Calculated properties

Q: What does DFT-PBEsol give for orthorhombic Ti₂NiB₂ (Cmmm)?
A: The bulk elastic modulus is 219 GPa.

Task: estimate the MACE-MPA-0 (machine-learned potential) result for orthorhombic BaSrMgSb₂ (Cmc2₁).
Answer: bulk elastic modulus 27 GPa

Task: estimate the DFT-PBEsol result for rhombohedral KPtF₆ (R3̄).
Answer: bulk elastic modulus 15 GPa

Q: What does DFT-HSE06 give for cubic MnRhPtIn (F4̄3m) (remark: doubtful: the cell is unstable against strain in DFT)?
A: The bulk elastic modulus is 164 GPa.

Task: estimate the DFT-HSE06 result for MnPd5 (P-62m) (remark: not the ground state).
Answer: bulk elastic modulus 155 GPa

Q: What does PET-OMat-S (machine-learned potential) give for trigonal MgCdMo₂N₄ (P3̄m1)?
A: The bulk elastic modulus is 218 GPa.

Q: What does DFT-HSE06 give for orthorhombic CoNiVSi₃ (I2₁2₁2₁)?
A: The bulk elastic modulus is 198 GPa.

Q: What does rVV10 give for monoclinic Pb₂SnI₆ (C2/m)?
A: The bulk elastic modulus is 17 GPa.

Q: What does DFT-PBEsol give for A15 Mo₃Si?
A: The bulk elastic modulus is 271 GPa.

Q: What does DFT-PBEsol give for orthorhombic GaAl₂As₂Sb (Imm2)?
A: The bulk elastic modulus is 65 GPa.

Q: What does PET-MAD-S 1.6 (machine-learned potential) give for trigonal MgAu₂ZnIn (P3m1)?
A: The bulk elastic modulus is 83 GPa.

Task: estimate the MACE-MPA-0 (machine-learned potential) result for orthorhombic Mg₄Bi₆O₁₃ (Amm2).
Answer: bulk elastic modulus 51 GPa

Q: What does SevenNet-l3i5 (machine-learned potential) give for hexagonal CaRuAs (P6̄m2)?
A: The bulk elastic modulus is 68 GPa.

Task: estimate the SevenNet-l3i5 (machine-learned potential) result for ZrCoZnIn (F-43m).
Answer: bulk elastic modulus 126 GPa

Task: estimate the DFT-PBEsol result for Sr2AuSb (Fm-3m).
Answer: bulk elastic modulus 43 GPa

Task: estimate the HSEsol result for CaYCuGa (F-43m).
Answer: bulk elastic modulus 59 GPa

Task: estimate the PET-OMAD-S (machine-learned potential) result for orthorhombic In₃P₂As (Pmn2₁).
Answer: bulk elastic modulus 61 GPa

Q: What does DFT-PBEsol give for trigonal Al₆N₅P (P31m)?
A: The bulk elastic modulus is 172 GPa.

Q: What does DFT-PBEsol give for trigonal Ta₂TiSi₃C₆ (P3m1)?
A: The bulk elastic modulus is 205 GPa.

Q: What does DFT-PBEsol give for ScGaO3 (Pcca)?
A: The bulk elastic modulus is 123 GPa.

Task: estimate the DFT-HSE06 result for cubic MgLaScIn (F4̄3m).
Answer: bulk elastic modulus 53 GPa

Task: estimate the DFT-HSE06 result for tetragonal ScRhPt₂ (P4/mmm).
Answer: bulk elastic modulus 218 GPa

Task: estimate the DFT-PBEsol result for trigonal Ga₃BN₂P₂ (P3m1).
Answer: bulk elastic modulus 135 GPa

Q: What does PET-OMAD-S (machine-learned potential) give for rhombohedral InAl₃P₃Sb (R3m)?
A: The bulk elastic modulus is 68 GPa.